anatase TiO2 (space group I41/amd), N on O's site next to N on O's site, charge -1, spin 1/2, about C1 symmetry, nucleus: Ti with 5 O at 1.92 to 2.00 Å and 1 N at 1.97 Å, 1.97 Å from the atom with the most spin / r2SCAN on HSE06 geometries (remark: this charge is never the stable one; the sign means little, as η is near 1) / quadrupole coupling eQVzz/h of ⁴⁷Ti: -13.9 MHz